{"compound": "InEt3 adsorbed on bare β-Ga2O3(010)", "system": "molecularly adsorbed at 0.73 per nm²", "method": "RPBE-D3//r²SCAN+rVV10", "remark": "not checked against measurements; partly dissociated, with a bond stretched by over 18%; the surface is metastable, as it has a lower form; at best metastable, as a reacted form is lower in r2SCAN+rVV10; a bond of the surface opens", "adsorption energy (negative if bound) [eV]": -2.16}
{"compound": "TiCp(NMe2)3 adsorbed on α-cristobalite SiO2(101) with 4.9 single silanols per nm²", "system": "molecularly adsorbed at 0.61 per nm²", "method": "ωB97M-V//r²SCAN+rVV10", "remark": "the same calculation in r2SCAN+rVV10 missed its lab check", "adsorption energy (negative if bound) [eV]": -1.08}